First-principles data

Compound	Space group	Case	Functional	Result
Be<sub>2</sub>TeSe	#33	As substitutional on Se (AsSe)	r²SCAN+rVV10, against HSE06's band edges	defect's acceptor level, above the valence-band top 0.65 eV; defect's deepest level, from the nearer band edge 0.65 eV
Ba3Ge5Si	P31m	-	HSE06	theoretical band gap 0.00 eV
Rb<sub>6</sub>Sn<sub>2</sub>O<sub>3</sub>Br<sub>4</sub>	#164	-	r²SCAN+rVV10	net magnetic moment 0.00 μB per atom
Pd<sub>6</sub>B	#70	-	r2SCAN	density 11.00 g/cm³; energy above competing phases -4 meV/atom; cohesive energy 4.60 eV/atom; states at Fermi level 0.53 per eV per atom
Y<sub>2</sub>Pd<sub>5</sub>Si<sub>2</sub>(001)	#123	-	r2SCAN	work function 2.99 eV
MnGeO<sub>4</sub>	#83	-	r2SCAN	volume 11.3 Å³ per atom
InGaS<sub>2</sub>	#15	-	r²SCAN+rVV10	shear modulus 8 GPa; Young's modulus 22 GPa
Zr<sub>3</sub>V<sub>2</sub>Si<sub>3</sub>C(11-22)	#193	-	PBEsol	work function 3.76 eV
Sr<sub>2</sub>Si<sub>5</sub>N<sub>8</sub>	#9	-	r²SCAN+U, at the ground state's structure	estimated depth of Ce³⁺'s 5d level below the conduction band 0.96 eV
Na3Ti8N12	P-3m1	(01-11) surface	r2SCAN	surface energy 0.91 J/m²
LiTlZn<sub>2</sub>S<sub>4</sub>	#121	-	r²SCAN+rVV10	formation energy -0.86 eV per atom
ScZr<sub>2</sub>HgB<sub>5</sub>	#164	-	r2SCAN	volume 12.1 Å³ per atom
Sc<sub>3</sub>Ga<sub>5</sub>O<sub>12</sub>	#230	-	r2SCAN	bulk modulus 182 GPa
Ba3VO5	I4/mcm	-	r²SCAN+U	density 5.74 g/cm³; energy above competing phases -7 meV/atom
CsZr<sub>3</sub>N<sub>4</sub>	#166	-	r2SCAN	volume 14.7 Å³ per atom
HgBe<sub>7</sub>Te<sub>8</sub>	#160	-	r²SCAN+rVV10	volume 23.9 Å³ per atom